Crystal; System; Theory; Remark; Electronic reaction energy [eV]; Reaction free energy with each gas at 1 bar (200 °C) [eV]; Reaction free energy with each gas at 1 bar (300 °C) [eV]; Reaction free energy with each gas at 1 bar (400 °C) [eV]
the reaction Sc(Me-amd)3(g) + SiH4(g) → ScSi(s) + 3 C2H4(g) + 6 HCN(g) + 13/2 H2(g); Me-amd: N,N'-dimethylacetamidinate; optB88-vdW//rev-vdW-DF2; this method missed its lab check, putting depositions too far uphill; 14.23; 3.43; 1.54; -0.36
reaction 2 Ni(PF3)4(g) + 27 AlH3(N(CH3)3)(g) → Ni2Al3(s) + 24 AlF(g) + 27 N(CH3)3(g) + 57/2 H2(g) + 8 PH3(g); -; RPBE//rev-vdW-DF2; this method missed its lab check, putting depositions too far uphill; 3.86; -37.35; -45.36; -53.35
reaction 2 Co(EtCp)2(g) + SiHCl3(g) → Co2Si(s) + 11/3 cyclo[C(CHCH3)CHCHCHCH](g) + 7/6 C2H4(g) + 3 HCl(g); -; optB88-vdW//rev-vdW-DF2; this method missed its lab check, putting depositions too far uphill; 5.04; 0.95; 0.20; -0.56
CoH(PF3)4(gas) + 2 SiHCl3(gas) + (3/2) H2(gas) → CoSi2(solid) + 4 PF3(gas) + 6 HCl(gas); -; RPBE//rev-vdW-DF2; this method missed its lab check, putting depositions too far uphill; 4.46; 0.23; -0.59; -1.39
reaction MoCl5(g) + 9 SiH2I2(g) → MoSi2(s) + 9/2 SiI4(g) + 5/2 SiCl2(g) + 9 H2(g); -; RPBE//rev-vdW-DF2; this method missed its lab check, putting depositions too far uphill; -0.53; -3.49; -4.02; -4.57
reaction Ni(iPr-amd)2(g) + 4 SiH2Cl2(g) → NiSi2(s) + 2 SiCl2(g) + 6 C2H4(g) + 4 HCN(g) + 5 H2(g) + 4 HCl(g); iPr-amd: N,N'-diisopropylacetamidinate; optB88-vdW//rev-vdW-DF2; this method missed its lab check, putting depositions too far uphill; 16.57; 3.50; 1.14; -1.21
reaction 2 Co(tmeda)Cl2(g) + 13 AlH3(N(CH3)3)(g) → Co2Al9(s) + 4 AlCl(g) + 13 N(CH3)3(g) + 4 C2H4(g) + 4 HCN(g) + 51/2 H2(g); tmeda: tetramethylethylenediamine; r²SCAN+rVV10//rev-vdW-DF2; this method missed its lab check, putting depositions too far uphill; 15.17; -10.22; -14.86; -19.54
the reaction NiCp(NO)(g) + 12/5 SiH2Cl2(g) → NiSi(s) + 4/5 CpH(g) + 7/5 SiCl2(g) + CO(g) + 2 HCl(g) + NH3(g); -; optB88-vdW//rev-vdW-DF2; this method missed its lab check, putting depositions too far uphill; 0.85; -1.08; -1.49; -1.89
the reaction WOCl4(g) + 8/17 (CH3)3CNH2(g) → W(s) + 5/17 CH3CCH(g) + CO(g) + 4/17 N2(g) + 4 HCl(g); -; r²SCAN+rVV10//rev-vdW-DF2; this method missed its lab check, putting depositions too far uphill; 4.93; 1.69; 1.11; 0.54
reaction 1/2 [CoCl2]2(g) + 2 SiH(CH3)3(g) → Co(s) + 2 SiCl(CH3)3(g) + H2(g); -; optB88-vdW//rev-vdW-DF2; this method missed its lab check, putting depositions too far uphill; -2.65; -2.70; -2.70; -2.71
the reaction Ru(PhEt)(chd)(g) + 35/4 O2(g) → Ru(s) + C6H6(g) + 8 CO2(g) + 9/2 H2(g) + 3/2 H2O(g); PhEt: ethylbenzene, chd: 1,3-cyclohexadiene; r²SCAN+rVV10//rev-vdW-DF2; this method missed its lab check, putting depositions too far uphill; -34.27; -37.96; -38.59; -39.24
the reaction IrCp(CO)2(g) + 1/2 H2(g) → Ir(s) + CpH(g) + 2 CO(g); -; r²SCAN+rVV10//rev-vdW-DF2; this method missed its lab check, putting depositions too far uphill; 1.28; 0.16; -0.07; -0.29
the reaction Ni(CH2CHCH2)Cp(g) → Ni(s) + CpH(g) + 1/2 CH2CHCHCH2(g) + 1/2 C2H2(g); -; rev-vdW-DF2; this method missed its lab check, putting depositions too far uphill; 0.83; 0.00; -0.17; -0.32
the reaction 13 Al(CH3CH(CH2)CH3)3(g) + 3 TiI4(g) → Ti3Al(s) + 12 Al(CH3CH(CH2)CH3)2I(g) + 15/2 CH3CH(CH3)CH3(g) + 15/2 CH3C(CH2)CH3(g); -; RPBE//rev-vdW-DF2; this method missed its lab check, putting depositions too far uphill; -4.06; -13.02; -14.80; -16.57
the reaction Cu(hfac)(cod)(g) + 2 AlH3(N(CH3)3)(g) → CuAl(s) + AlH2(hfac)(g) + cod(g) + 2 N(CH3)3(g) + 2 H2(g); cod: 1,5-cyclooctadiene, hfac: hexafluoroacetylacetonate; optB88-vdW//rev-vdW-DF2; this method missed its lab check, putting depositions too far uphill; -1.12; -3.18; -3.58; -3.97
reaction 3 Zr(CH3O)(MeCp)2(CH3)(g) + 2 SiCl4(g) → ZrSi2(s) + 2 ZrCl4(g) + 6 cyclo[C(CH2)CHCHCHCH](g) + 3/2 C2H2(g) + 3 CO(g) + 21/2 H2(g); -; r²SCAN+rVV10//rev-vdW-DF2; this method missed its lab check, putting depositions too far uphill; 24.11; 9.30; 6.79; 4.26
reaction Pt(acac)2(g) + 6 H2O(g) → Pt(s) + 10 CO(g) + 13 H2(g); acac: acetylacetonate; RPBE//rev-vdW-DF2; this method missed its lab check, putting depositions too far uphill; 13.42; -0.04; -2.21; -4.39
reaction 5/2 [Al(N(CH3)2)3]2(g) + ZrCpCl3(g) → ZrAl3(s) + AlCp(g) + AlCl3(g) + 15 CH3NCH2(g) + 15/2 H2(g); -; r²SCAN+rVV10//rev-vdW-DF2; this method missed its lab check, putting depositions too far uphill; 30.75; 12.23; 8.98; 5.72
reaction 13 Al(CH3CH(CH2)CH3)3(g) + 3 [CuI]3(g) → Cu9Al4(s) + 9 Al(CH3CH(CH2)CH3)2I(g) + 21 CH3C(CH2)CH3(g) + 21/2 H2(g); -; rev-vdW-DF2; this method missed its lab check, putting depositions too far uphill; 2.86; -17.29; -20.87; -24.48
reaction TiBr4(g) + 2 SiH3Cl(g) → TiSi2(s) + 4 HBr(g) + 2 HCl(g), per TiBr4 consumed; -; rev-vdW-DF2; this method missed its lab check, putting depositions too far uphill; 4.32; 2.51; 2.16; 1.81
the reaction MoI4(g) + N2H4(g) → MoN(s) + 1/2 H2(g) + 2 I2(g) + NH3(g); -; RPBE//rev-vdW-DF2; this method missed its lab check, putting depositions too far uphill; -0.37; -1.26; -1.40; -1.54
the reaction 106/5 CuAl(s) + Cu(acac)2(g) → 37/15 Cu9Al4(s) + 4/3 Al2O3(s) + 13/6 Al4C3(s) + 7/2 CH4(g); acac: acetylacetonate; optB88-vdW//rev-vdW-DF2; this method missed its lab check, putting depositions too far uphill; -18.73; -19.76; -19.87; -20.01
the reaction 9 W(s) + WH2Cp2(g) → 10 WC(s) + 6 H2(g); -; RPBE//rev-vdW-DF2; this method missed its lab check, putting depositions too far uphill; -3.11; -6.76; -7.25; -7.74
reaction Ru(dmbd)(CO)3(g) + Al(CH3)3(g) → RuAl(s) + 9/4 CHCCCH(g) + 3 CO(g) + 29/4 H2(g); dmbd: 2,3-dimethylbutadiene; r²SCAN+rVV10//rev-vdW-DF2; this method missed its lab check, putting depositions too far uphill; 14.88; 6.63; 5.26; 3.87
reaction Cu(acac)2(g) + 15 H2O2(g) → Cu(s) + 2 CH2CO(g) + 6 CO2(g) + 20 H2O(g); acac: acetylacetonate; optB88-vdW//rev-vdW-DF2; this method missed its lab check, putting depositions too far uphill; -43.66; -52.26; -53.93; -55.56
the reaction 3/2 [Al(N(CH3)2)3]2(g) + Ni(CH2CHCH2)Cp(g) → NiAl(s) + Al(N(CH3)2)2Cp(g) + Al(CH2CHCH2)(N(CH3)2)2(g) + 5 CH3NCH2(g) + 5/2 H2(g); -; rev-vdW-DF2; this method missed its lab check, putting depositions too far uphill; 8.23; 1.66; 0.49; -0.68
the reaction 3 Ni(CH2CHCH2)2(g) + AlCl3(g) + 9/2 H2(g) → Ni3Al(s) + 6 CH3CHCH2(g) + 3 HCl(g); -; optB88-vdW//rev-vdW-DF2; this method missed its lab check, putting depositions too far uphill; -3.46; -3.97; -4.20; -4.41
the reaction TaF5(g) + 13/4 SiH2Cl2(g) → TaSi2(s) + 5/4 SiF4(g) + 13/2 HCl(g); -; rev-vdW-DF2; this method missed its lab check, putting depositions too far uphill; 2.26; 0.40; 0.03; -0.34
reaction 5 HfBr4(g) + 8 SiHCl3(g) + 10 H2(g) → Hf5Si4(s) + 4 SiCl4(g) + 20 HBr(g) + 8 HCl(g); -; optB88-vdW//rev-vdW-DF2; this method missed its lab check, putting depositions too far uphill; 28.65; 22.88; 21.75; 20.64
reaction 2/3 Rh(s) + Rh(hfac)(CO)2(g) → 5/3 RhF3(s) + 5 C(s) + 2 CO2(g) + HF(g); hfac: hexafluoroacetylacetonate; RPBE//rev-vdW-DF2; this method missed its lab check, putting depositions too far uphill; -0.99; -1.88; -2.05; -2.21
reaction 3/4 Pt(s) + H2O2(g) → 1/4 Pt3O4(s) + H2O(g); -; rev-vdW-DF2; not checked against measurements; -1.96; -1.85; -1.82; -1.80
reaction MoCp(CO)2(NO)(g) + 7/2 O3(g) → Mo(s) + 4 CO2(g) + 3 CO(g) + 1/2 N2(g) + 5/2 H2O(g); -; RPBE//rev-vdW-DF2; this method missed its lab check, putting depositions too far uphill; -25.43; -29.20; -29.98; -30.75